compound & symmetry & system & theory & result \\
\hline
GeSiN2O & P21 & neutral O vacancy, 30-atom cell & PBEsol & average outward movement of the atoms coordinating the defect site -0.255 angstrom; maximum displacement of a host atom from its unrelaxed position 0.374 angstrom \\
thortveitite-type Cd$_{2}$As$_{2}$O$_{7}$ & - & (110) surface, d$_{slab}$ = 16.4 Å & PBE & computed direct gap E$_{g}$,dir 2.041 eV \\
KAgBr$_{2}$ & P$\bar{3}$m1 & - & PBE & conduction-band effective mass 0.30 mₑ \\
Ta$_{3}$Mo$_{3}$N$_{4}$ & P4mm & - & PET-OMat-S (machine-learned potential) & mean atomic volume 11.8 Å3/atom \\